Q: What does PET-OMat-S (machine-learned potential) give for In4PtSc5 (space group P4/mmm)?
A: The mean atomic volume is 21.8 Å³ per atom.

Q: What does HSE06 hybrid DFT give for a neutral Rh vacancy defect (Vac_Rh) in RhNbSi (space group Pnma) (24-atom cell)?
A: The near-Fermi-level density of states (DOS, window half-width ≈ 0.4 eV) is 0.316 states/eV per atom.

Q: What does HSE06 hybrid DFT give for the (110) surface of MnPtCuAl (space group F-43m) (8.5 Å film)?
A: The calculated energy gap is 0.00 eV.

Q: What does r2SCAN meta-GGA give for F substituting for N (next to 6 Hf) in Hf3ZrN2 (space group P-3m1) (1 in 12)?
A: The near-Fermi-level density of states (DOS, window half-width ≈ 0.4 eV) is 0.566 states/eV per atom.

Task: estimate the r2SCAN meta-GGA result for the (11-20) surface of TiBiSe2 (space group P-6m2) (3.5 Å film).
Answer: vacuum work function 5.03 eV

Q: What does HISS give for a (100)-oriented surface of Fr4OCl2 (space group I4/mmm) (5.8 Å film)?
A: The conduction band minimum below the vacuum level is 1.03 eV.

Task: estimate the DFT (PBEsol) result for a (100)-oriented surface of Ta2ZrN (space group P4/nmm) (9.9 Å film).
Answer: surface energy 2.71 J m-2

Task: estimate the r²SCAN+SOC result for Bi2Na3K3 (space group P3m1) (remark: doubtful: it includes the strain energy of another functional's geometry).
Answer: formation energy from the elements -0.50 eV per atom

Task: estimate the DFT (PBEsol) result for Al4RhRu3 (space group I4/mmm).
Answer: calculated energy gap 0.00 eV

Task: estimate the HSE06 hybrid DFT result for Pt incorporated on the Au sublattice (Pt_Au) in AuK5O2Te (space group P4/mmm) (1 in 4).
Answer: calculated electronic gap between occupied and empty levels 1.808 eV, net μ_spin per cell 1 μB and maximum local spin moment 0.581 μB

Q: What does DFT (PBEsol) give for a neutral Sb interstitial (Sb_i) in Ba5Sb3 (space group P6_3/mcm) (32-atom cell, Sb-rich)?
A: The formation energy E_f is -1.27 eV.

Task: estimate the optB88-vdW result for Te incorporated on the S sublattice (Te_S) (next to 3 Hf) in TaHfS2Se2 (space group P3m1) (1 in 8).
Answer: near-Fermi-level density of states (DOS, window half-width ≈ 0.4 eV) 0.370 states/eV per atom